With GGA-PBEsol, we obtain for Sc on Pd's site at the 1/2⟨110⟩ edge dislocation in Pd (Fm-3m) (Burgers vector 1/2⟨110⟩, line along ⟨112⟩, glide plane (111), one defect per 9.5 Å of line) a distance between Sc and its closest neighboring atom in the bulk of 2.74 angstrom and a Löwdin partial charge of Sc in bulk material of 0.39 e.
Calculations on scandium on the silicon sublattice at the Si core of a vacancy-type Frank partial in hexagonal SiC (P6<sub>3</sub>mc) (4H polytype, b = 1/4[0001], line direction ⟨11-20⟩, fault plane (0001), lowest-energy core found, one defect every 12.3 Å along the line) with r²SCAN yield a distance between scandium and its closest atom in the bulk, charge -1 of 2.11 angstrom and a q_Löwdin(Sc), bulk, defect charge -1 of 1.06 e.